BaSiGe (P2/c, #13) by vdW-DF2 → calculated band gap Eg 0.00 eV
GaAlS2Se (Cm, #8) by DD-r2SCANH → calculated band gap Eg 2.50 eV
Ru6Ti5Sb (Immm, #71) by HSE → calculated band gap Eg 0.00 eV
Al3GaSi2O10 (Cm) by GW (G₀W₀@HSE06) → calculated band gap Eg 8.01 eV